Calculated properties

1. InGaZnO4 (amorphous, low density, 5.53 g/cm³), In atom (bonded to 4 O and 1 H; to 5 O without the defect; 2.18 Å from the defect) at an O vacancy holding one H (charge +1; as H on metal; the missing O was bonded to 1 In and 2 Ga; nearest metals Ga at 1.8 Å, Ga at 1.8 Å, In at 2.2 Å, Zn at 3.4 Å and In at 3.4 Å): r2SCAN (remark: not checked against measurements; a learned potential made the glass; without the cell's charged background, about 0.2 eV higher per unit of positive charge; with the core hole its sign may differ) initial-state In 1s core-level binding energy shift relative to the In average in the defect-free film 0.94 eV, change in the atom's initial-state In 1s binding energy on introducing the defect 0.54 eV
2. gaseous SiEt3, name: triethylsilicon: ωB97M-V//ωB97X-D3(BJ) (remark: not checked against measurements) vertical ionisation energy (VIE) 6.89 eV, adiabatic IP 5.84 eV, vertical first electron affinity 0.40 eV, vertical detachment energy of the anion 1.56 eV
3. gas-phase reaction GeH3(CF3) → GeH2(CF3) + H: ωB97M-V//PBE0-D3(BJ) bond strength as the dissociation enthalpy at T = 298 K 354.5 kJ mol⁻¹, reaction free energy at 298 K and 1 bar 316 kJ mol⁻¹, reaction free energy at 500 K and 1 bar 290 kJ mol⁻¹, reaction free energy at 700 K and 1 bar 263 kJ mol⁻¹
4. α-PbO2-type polymorph of TiO2 with 2 substitutional Er (Ti site) and 1 O vacancy per 16 TiO2 units, lowest arrangement found, stress-free: HSE06 on r2SCAN+rVV10 geometries (remark: the same calculation in r2SCAN+rVV10 missed its lab check; the rutile cell can't hold a distortion that may lower it; the α-PbO2-type cell is partly reconstructed; these methods wrongly put other TiO2 phases below rutile; the α-PbO2-type cell's phonons weren't tested) energy difference ΔE relative to the rutile structure -21.1 meV per formula unit
5. CF2/monoclinic HfO2(-111) adsorption system, bare surface, coverage 0.76 per nm², reacted: split into CF (on Hf and O) and F (on Hf), 1 C-F bond opened: r2SCAN+rVV10 (remark: not checked against measurements; other products may be lower) reactive adsorption energy from the gas (negative if exothermic) -3.41 eV
6. tetragonal SrTiO3 (I4/mcm), vacancy of Ti, charge -1, spin 1/2, about C1 symmetry, nucleus: Sr with 12 O at 2.49 to 2.90 Å, 2.49 Å from the atom with the most spin: r2SCAN on HSE06 geometries (remark: this charge is never the stable one; the state is in doubt; some of the distortion may be the host's own; the isotropic part lacks core polarization) isotropic ⁸⁷Sr hyperfine coupling constant 0.43 MHz, b(⁸⁷Sr) (hyperfine convention A∥ = a + 2b) -0.35 MHz
7. wurtzite-structure Al0.83Sc0.17N with 16.7% of its cation sites occupied by Y, stress-free, one quasi-random Al32Sc8Y8N48 cell, uniform polarization reversal through the layered hexagonal structure: r2SCAN+rVV10 (remark: this method missed its lab check; real films switch at far lower fields) forward intrinsic coercive field (maximum-slope estimate from the switching path) 18.2 MV/cm, intrinsic coercive field from the maximum slope of the switching path, backward 20.6 MV/cm
8. the gas-phase reaction Li(iPr-amd) + H2O → Li(OH) + HiPr-amd, iPr-amd: N,N'-diisopropylacetamidinato: PBE0-D3(BJ) (remark: not checked against measurements) enthalpy of reaction at 298 K 39.6 kJ mol⁻¹, reaction entropy at 298 K and 1 bar 13 J/(mol K)